Within DFT-HSE06, Bi on Ti's site in anatase TiO2 in I41/amd (in its lowest form at each charge) (remark: it may have changed its form; not checked against measurements) is found to have an ε(+1/-1) − E_VBM at -2% biaxial (001) strain of 2.817 eV.

Within DFT-HSE06, Fe on La's site in hexagonal La2O3 in P-3m1 (in its lowest form at each charge) (remark: the supercell may bias an open shell's anisotropy; a charge isn't stable at this strain; not checked against measurements) is found to have an ε(+2/+1) − E_VBM at -2% biaxial (001) strain of 0.626 eV.

Within DFT-HSE06, ruthenium substituting for zinc (RuZn) in wurtzite ZnO (most stable geometry for each charge state) (remark: it may have changed its form; not checked against measurements) is found to have an ε(+1/0) − E_VBM at -2% biaxial (001) strain of 2.128 eV.

Within DFT-HSE06, germanium substituting for aluminum paired with an oxygen vacancy (GeAl–VO) in alpha-Al2O3 (most stable geometry for each charge state) (remark: the supercell may bias an open shell's anisotropy; it may have changed its form; not checked against measurements) is found to have an ε(0/-1) − E_VBM at -2% biaxial (001) strain of 6.028 eV.

Within DFT-HSE06, As on Si's site next to a vacancy of C in 4H-SiC in P63mc (in its lowest form at each charge) (remark: a charge isn't stable at this strain; not checked against measurements) is found to have an ε(0/-1) − E_VBM at -2% biaxial (001) strain of 2.276 eV.

Within DFT-HSE06, B on Al's site next to Si on Al's site in wurtzite AlN in P63mc (in its lowest form at each charge) (remark: a charge isn't stable at this strain; not checked against measurements) is found to have an ε(0/-1) − E_VBM at -2% biaxial (001) strain of 5.372 eV.

Within DFT-HSE06, a vacancy of N in Si2N2O in Cmc21 (in its lowest form at each charge) (remark: the same atoms are lower as another defect; the supercell may bias an open shell's anisotropy; it may have changed its form; not checked against measurements) is found to have an ε(+1/0) − E_VBM at -2% biaxial (001) strain of 2.863 eV.